At the r2SCAN level, CsLiZn2P2 (space group P-3m1) shows a directionally averaged hole effective mass (harmonic mean) of 0.278 m_e. According to r2SCAN, In2GaAl2Sb5 (space group R3m) (remark: doubtful: the gap is so narrow that the bands may be inverted) has a directionally averaged hole effective mass (harmonic mean) of 0.090 m_e. According to LDA, LiCaIrH6 (space group F-43m) has a directionally averaged hole effective mass (harmonic mean) of 2.060 m_e, an isotropic shear modulus μ (Hill approximation) of 32.07 GPa, an isotropic Young's modulus in the Voigt–Reuss–Hill (VRH) scheme of 80.26 GPa, an elastic constant C11 of 99.15 GPa and an elastic constant C12 of 31.19 GPa. At the r2SCAN+D3(BJ)-ATM level, CsBa2TaO5 (space group Immm) shows a directionally averaged hole effective mass (harmonic mean) of 2.466 m_e. According to PBEsol, Zn2ZrTiO6 (space group R3) has a directionally averaged hole effective mass (harmonic mean) of 2.470 m_e, an isotropic shear modulus μ (Hill approximation) of 72.66 GPa, an isotropic Young's modulus in the Voigt–Reuss–Hill (VRH) scheme of 193.7 GPa, an elastic constant C11 of 314.4 GPa and an elastic constant C12 of 166.2 GPa. According to PBEsol, In2LuAlS6 (space group R3) has a directionally averaged hole effective mass (harmonic mean) of 0.922 m_e, an isotropic shear modulus μ (Hill approximation) of 33.60 GPa, an isotropic Young's modulus in the Voigt–Reuss–Hill (VRH) scheme of 89.02 GPa, an elastic constant C11 of 134.5 GPa and an elastic constant C12 of 68.54 GPa. At the PBEsol level, CaMgSF2 (space group P4mm) (remark: doubtful) shows a directionally averaged hole effective mass (harmonic mean) of 0.795 m_e. According to HLE16, AuZrPO5 (space group C2/c) (remark: doubtful) has a directionally averaged hole effective mass (harmonic mean) of 3.651 m_e. At the LMBJ level, MgCu2SnTe4 (space group I-42m) shows a directionally averaged hole effective mass (harmonic mean) of 0.247 m_e. At the HSE06 level, Sr2MnSO6 (space group Fm-3m) (remark: not the ground state; doubtful) shows a directionally averaged hole effective mass (harmonic mean) of 0.891 m_e. At the PBEsol level, La2SeSCl2 (space group Pmn21) shows a directionally averaged hole effective mass (harmonic mean) of 0.660 m_e, an isotropic shear modulus μ (Hill approximation) of 32.82 GPa, an isotropic Young's modulus in the Voigt–Reuss–Hill (VRH) scheme of 85.45 GPa, a frequency of the highest optical mode at Γ in the computed cell of 251.9 1/cm, a mixing enthalpy with respect to Pnma LaSeCl and Pnma LaSCl of 5.384 meV atom⁻¹ and a ν (Hill average) of 0.302. According to PBEsol, Sc2AlGaW2O12 (space group P-3) has a directionally averaged hole effective mass (harmonic mean) of 1.020 m_e, an isotropic shear modulus μ (Hill approximation) of 97.06 GPa, an isotropic Young's modulus in the Voigt–Reuss–Hill (VRH) scheme of 248.9 GPa, a frequency of the highest optical mode at Γ in the computed cell of 809.0 1/cm, a mixing enthalpy with respect to P-31c ScAlWO6 and P-31c ScGaWO6 of -0.603 meV atom⁻¹ and a ν (Hill average) of 0.282. According to TASK, Mg4GeSe3S2 (space group Cm) has a directionally averaged hole effective mass (harmonic mean) of 0.187 m_e. At the LDA level, Ag3TaS3Se (space group R3m) shows a directionally averaged hole effective mass (harmonic mean) of 0.642 m_e. According to PBEsol, InAl3PSb3 (space group Pmm2) has a directionally averaged hole effective mass (harmonic mean) of 0.155 m_e, an isotropic shear modulus μ (Hill approximation) of 28.62 GPa, an isotropic Young's modulus in the Voigt–Reuss–Hill (VRH) scheme of 73.53 GPa, a ν (Hill average) of 0.285 and a HV (empirical estimate) of 4.322 GPa. According to PBEsol, Cs2GeCl2I2 (space group I4/mmm) has a directionally averaged hole effective mass (harmonic mean) of 0.311 m_e, an isotropic shear modulus μ (Hill approximation) of 6.56 GPa, an isotropic Young's modulus in the Voigt–Reuss–Hill (VRH) scheme of 17.43 GPa, an elastic constant C11 of 39.25 GPa and an elastic constant C12 of 14.35 GPa. According to PBEsol, NaK2I3 (space group I4/mmm) has a directionally averaged hole effective mass (harmonic mean) of 0.994 m_e, an isotropic shear modulus μ (Hill approximation) of 6.74 GPa, an isotropic Young's modulus in the Voigt–Reuss–Hill (VRH) scheme of 17.28 GPa, an elastic constant C11 of 21.41 GPa and an elastic constant C12 of 13.56 GPa. According to AM05, TlBr2I (space group P63/mmc) (remark: doubtful) has a directionally averaged hole effective mass (harmonic mean) of 2.231 m_e. According to TASK, YCuOTe (space group P4/nmm) (remark: doubtful) has a directionally averaged hole effective mass (harmonic mean) of 0.531 m_e. According to r2SCAN, kesterite Cu2ZnGeSe4 has a directionally averaged hole effective mass (harmonic mean) of 0.154 m_e. According to PBEsol, Lu2Ge2O7 (space group C2/m) (remark: doubtful) has a directionally averaged hole effective mass (harmonic mean) of 2.652 m_e. At the r2SCAN-L level, Rb2NaTa3O9 (space group P-3m1) (remark: doubtful) shows a directionally averaged hole effective mass (harmonic mean) of 1.574 m_e. At the PBEsol level, NaLiSn2Br6 (space group R3) shows a directionally averaged hole effective mass (harmonic mean) of 0.803 m_e, an isotropic shear modulus μ (Hill approximation) of 5.06 GPa, an isotropic Young's modulus in the Voigt–Reuss–Hill (VRH) scheme of 13.87 GPa, an elastic constant C11 of 23.37 GPa and an elastic constant C12 of 16.42 GPa. According to LDA, In4AlSbP4 (space group Imm2) has a directionally averaged hole effective mass (harmonic mean) of 0.144 m_e and a mixing enthalpy with respect to Imm2 In4AlSb5 and Imm2 In4AlP5 of 25.30 meV atom⁻¹. At the HSE06 level, Na3Li2InO4 (space group C2) (remark: doubtful) shows a directionally averaged hole effective mass (harmonic mean) of 1.584 m_e. At the SOGGA level, Ga2Al4P3Sb3 (space group P-4m2) shows a directionally averaged hole effective mass (harmonic mean) of 0.186 m_e. According to PBEsol, Sr3Y4O9 (space group R3) (remark: doubtful) has a directionally averaged hole effective mass (harmonic mean) of 1.721 m_e. According to r2SCAN, NaPbIrH6 (space group P3m1) has a directionally averaged hole effective mass (harmonic mean) of 1.380 m_e. At the r2SCAN level, FrCu3S2 (space group P-3m1) shows a directionally averaged hole effective mass (harmonic mean) of 0.705 m_e. According to PBEsol, Ge4S5O3 (space group P1) (remark: doubtful) has a directionally averaged hole effective mass (harmonic mean) of 1.959 m_e. At the r2SCAN level, CsLiGeF6 (space group P312) (remark: doubtful) shows a directionally averaged hole effective mass (harmonic mean) of 3.500 m_e. According to r2SCAN+D3(BJ)-ATM, Cs2PdO2 (space group Cmc21) has a directionally averaged hole effective mass (harmonic mean) of 2.094 m_e.